compound; system; method; remark; log10 of an upper bound on the high-pressure rate constant in s⁻¹ (200 °C); log10 of an upper bound on the high-pressure rate constant in s⁻¹ (300 °C); log10 of an upper bound on the high-pressure rate constant in s⁻¹ (400 °C)
gas-phase reaction WCl2(NMe2)4 → WCl(NMe2)4 + Cl; -; a collision-limit estimate on PBE0-D3(BJ); "not checked against measurements; the functionals disagree widely"; -14.7; -9.1; -5.3
gas-phase reaction Y(OtBu)3 → Y(OtBu)2 + OtBu; -; a collision-limit estimate on CCSD(T)//PBE0-D3(BJ); not checked against measurements; -33.7; -24.5; -18.0
gas-phase reaction BH3(py) → BH3 + pyridine; py: pyridine; a collision-limit estimate on CCSD(T)//PBE0-D3(BJ); not checked against measurements; 2.6; 5.2; 7.0
the gas-phase reaction NI2 → NI + I; -; a collision-limit estimate on CCSD(T)//PBE0-D3(BJ); not checked against measurements; 1.9; 4.3; 6.0
gas-phase reaction GaCl3(SMe2) → GaCl3 + Me2S; -; a collision-limit estimate on PBE0-D3(BJ); not checked against measurements; 5.3; 7.5; 9.0
gas-phase reaction Be(NEtMe)2 → Be(NEtMe) + NEtMe; -; a collision-limit estimate on ωB97M-V//PBE0-D3(BJ); not checked against measurements; -28.7; -20.2; -14.2
gas-phase reaction Be(NH2)2 → Be(NH2) + NH2; -; a collision-limit estimate on ωB97M(2)//PBE0-D3(BJ); not checked against measurements; -35.2; -25.9; -19.4
the gas-phase reaction WOI4 → WOI3 + I; -; a collision-limit estimate on ωB97M(2)//PBE0-D3(BJ); not checked against measurements; 4.2; 6.6; 8.2
gas-phase reaction ZnMe(Me-amd) → Zn(Me-amd) + Me; Me-amd: N,N'-dimethylacetamidinato; a collision-limit estimate on ωB97M(2)//PBE0-D3(BJ); not checked against measurements; -16.8; -10.7; -6.5
gas-phase reaction Y(OMe)3 → Y(OMe)2 + OMe; -; a collision-limit estimate on ωB97M-V//PBE0-D3(BJ); not checked against measurements; -33.3; -24.4; -18.2
gas-phase reaction Ge(dmae)2 → Ge(dmae) + dmae; dmae: 2-dimethylaminoethoxo; a collision-limit estimate on PBE0-D3(BJ); not checked against measurements; -19.4; -12.3; -7.3
the gas-phase reaction Mn(MeCp)2 → Mn(MeCp) + MeCp; -; a collision-limit estimate on ωB97M-V//PBE0-D3(BJ); "not checked against measurements; a ground state's spin is unsure"; -11.1; -5.3; -1.3
the gas-phase reaction SnCl4(NHMe2) → SnCl4 + HNMe2; -; a collision-limit estimate on ωB97M-V//PBE0-D3(BJ); not checked against measurements; 9.4; 10.9; 11.9
gas-phase reaction GaCl(NMe2)2 → GaCl(NMe2) + NMe2; -; a collision-limit estimate on CCSD(T)//PBE0-D3(BJ); not checked against measurements; -15.0; -8.9; -4.7
gas-phase reaction InCl(NMe2)2 → InCl(NMe2) + NMe2; -; a collision-limit estimate on PBE0-D3(BJ); "not checked against measurements; a structure keeps a stray imaginary mode"; -1.1; 2.7; 5.4
gas-phase reaction ZrCl3(NMe2) → ZrCl3 + NMe2; -; a collision-limit estimate on r²SCAN-D4//PBE0-D3(BJ); not checked against measurements; -20.6; -13.7; -8.9
gas-phase reaction WO2F2 → WO2F + F; -; a collision-limit estimate on ωB97M(2)//PBE0-D3(BJ); not checked against measurements; -46.0; -34.8; -27.0
gas-phase reaction Cu(hfac)(PF3) → Cu(hfac) + PF3; hfac: hexafluoroacetylacetonato; a collision-limit estimate on ωB97M-V//PBE0-D3(BJ); not checked against measurements; 3.8; 6.3; 8.1
the gas-phase reaction Zr(vinyl)(OMe)3 → Zr(OMe)3 + vinyl; -; a collision-limit estimate on CCSD(T)//PBE0-D3(BJ); not checked against measurements; -17.3; -10.8; -6.3
the gas-phase reaction IrF → Ir + F; -; a collision-limit estimate on PBE0-D3(BJ); "not checked against measurements; spin-orbit coupling is treated only roughly"; -25.0; -18.0; -13.0
gas-phase reaction Ru(C2H4)(CO)4 → Ru(CO)4 + C2H4; -; a collision-limit estimate on ωB97M-V//PBE0-D3(BJ); not checked against measurements; 5.0; 7.4; 9.0
gas-phase reaction VO(NEtMe)3 → VO(NEtMe)2 + NEtMe; -; a collision-limit estimate on ωB97M-V//PBE0-D3(BJ); "not checked against measurements; unsure, as CCSD(T) disagrees"; -7.9; -2.8; 0.8
gas-phase reaction Ba(thd)2 → Ba(thd) + thd; thd: 2,2,6,6-tetramethyl-3,5-heptanedionato; a collision-limit estimate on ωB97M-V//PBE0-D3(BJ); not checked against measurements; -32.9; -23.4; -16.7
the gas-phase reaction TeH(NiPr2) → TeH + NiPr2; -; a collision-limit estimate on PBE0-D3(BJ); "not checked against measurements; spin-orbit coupling is treated only roughly"; 1.2; 4.1; 6.2